DFT results

PET-MAD-S 1.6 (machine-learned potential) gives ordered Zr0.5Ti0.5Si (Pmn21) a lowest zone-center optical phonon frequency (negative if imaginary) of 154.2 cm^-1. MACE-MPA-0 (machine-learned potential) gives CoPdNiSi6 (Imm2) a lowest zone-center optical phonon frequency (negative if imaginary) of 78.78 cm^-1. DFT-PBEsol gives magnesium titanium trioxide (MgTiO3) (C2/m) a lowest zone-center optical phonon frequency (negative if imaginary) of 131.3 cm^-1, an average high-frequency dielectric constant of 4.552 and a static refractive index n(0) averaged over directions of 2.134. Experimentally, MgTiO3 (geikielite (hexagonal), R-3) has a refractive index of 2.19 (mean index). DFT-PBEsol predicts that TaNbP2 (Pmm2) has a lowest zone-center optical phonon frequency (negative if imaginary) of 82.53 cm^-1. DFT-PBEsol gives Ga3AlN2P2 (Cm) a lowest zone-center optical phonon frequency (negative if imaginary) of 99.53 cm^-1. DFT-PBE gives lithium aluminum disulfide (LiAlS2) (R3m) a lowest zone-center optical phonon frequency (negative if imaginary) of 88.74 cm^-1. rev-vdW-DF2 predicts that a two-dimensional structure of carbon (C) (Fmmm) (N = 2 layers) has a lowest zone-center optical phonon frequency (negative if imaginary) of 37.57 cm^-1. MACE-MPA-0+D3(BJ) (machine-learned potential) predicts that ordered BiBr1.5I1.5 (Cm) has a lowest zone-center optical phonon frequency (negative if imaginary) of 32.32 cm^-1. PET-OMat-S (machine-learned potential) gives AgCuSn (I4/mmm) a lowest zone-center optical phonon frequency (negative if imaginary) of 60.82 cm^-1. DFT-PBEsol predicts that Ta2Nb2C3 (R3m) has a lowest zone-center optical phonon frequency (negative if imaginary) of 74.49 cm^-1. SevenNet-0+D3(BJ) (machine-learned potential) predicts that Sc3In2AlN6 (C2/m) has a lowest zone-center optical phonon frequency (negative if imaginary) of 106.2 cm^-1. PET-OMat-S (machine-learned potential) predicts that Ga2AlP2As (Imm2) has a lowest zone-center optical phonon frequency (negative if imaginary) of 84.80 cm^-1. SevenNet-0 (machine-learned potential) predicts that Ni3Au2 (R-3m) has a lowest zone-center optical phonon frequency (negative if imaginary) of 27.79 cm^-1. PET-MAD-S 1.6+D3(BJ) (machine-learned potential) predicts that Sb6SSe4Te4 (Cm) has a lowest zone-center optical phonon frequency (negative if imaginary) of 42.46 cm^-1. DFT-PBEsol predicts that GeSi2C2Sn (Imm2) has a lowest zone-center optical phonon frequency (negative if imaginary) of 90.83 cm^-1. DFT-PBEsol predicts that Bi3SbS3Te3 (Cm) has a lowest zone-center optical phonon frequency (negative if imaginary) of 35.52 cm^-1.